DFT results

With r²SCAN+rVV10, we obtain for a B dopant on a Ga site in AlGaSb$_2$ (P$\bar{4}$m2, tetragonal) (ordered alloy) a boron Bader net charge at a total defect charge of 0 of -0.30 e.